Simulation summary

- low-density non-crystalline InGaZnO4 (mass density 5.24 g/cm³), Zn atom (neighbours O at 1.91, 1.93 and 2.08 Å; H at 1.61 Å; nearest metal Zn at 2.83 Å; 1.61 Å from the defect) at interstitial H (charge -1; as H on metal; nearest metals Zn at 1.6 Å, Zn at 1.7 Å, Ga at 3.0 Å, In at 3.1 Å and Zn at 3.1 Å): HSE06 on r2SCAN geometries (remark: such values missed their lab check; a learned potential made the glass; usually not the lowest form at this charge; includes a lasting rearrangement of the glass) quadrupole coupling C_Q of ⁶⁷Zn 22.5 MHz, field-gradient asymmetry η 0.17